{"compound": "tetragonal P1 S1 Y2", "space_group": "P4/mmm, No. 123", "method": "r²SCAN", "shear modulus [GPa]": 65.2, "Young's modulus [GPa]": 159, "Poisson's ratio": 0.22, "density ρ [g/cm^3]": 4.55, "K [GPa]": 95.9, "universal anisotropy factor A_U": 0.68}
{"compound": "monoclinic Ga1 Se2", "space_group": "Pm, No. 6", "method": "r²SCAN+rVV10 shifted to the HSE06 gap", "calculated absorption threshold measured from the band-gap energy [eV]": 0.25, "photon energy hν at the 10 per micron onset of direct absorption [eV]": 2.94, "direct-transition absorption coefficient α(589 nm) [per μm]": 1.1, "theoretical maximum power conversion efficiency of a 0.5 μm thick solar cell from direct absorption [%]": 19.6}
{"compound": "monoclinic Ba1 Cl5 La1", "space_group": "C2/c, No. 15", "method": "r²SCAN+SOC", "valence-band spin-splitting energy [meV]": 0.00, "linear spin-splitting coefficient for holes [eV Å]": 0.00, "conduction-electron spin splitting [meV]": 0.00, "conduction-band spin-splitting coefficient α [eV Å]": 0.00}
{"compound": "La5InSn2", "space_group": "I4/mcm", "method": "r²SCAN", "calculated bandgap [eV]": 0.00}
{"compound": "BaPdSi2", "space_group": "Cmcm", "method": "r²SCAN", "CIELAB lightness": 70, "redness (a*)": 3, "CIELAB b*": 7, "C*_ab": 8}
{"compound": "tetragonal B2 Ca2 Co1 Fe1", "space_group": "P-4m2, No. 115", "method": "r²SCAN", "Curie-Weiss temperature θ_CW [K]": 197}
{"compound": "cubic silver tetracyanoborate (AgBC4N4)", "space_group": "P-43m, No. 215", "method": "r²SCAN", "calculated bandgap [eV]": 4.62}
{"compound": "KLiSnF4", "space_group": "P21/m", "method": "r²SCAN", "energy separation ΔE to the next valence band [eV]": 1.24}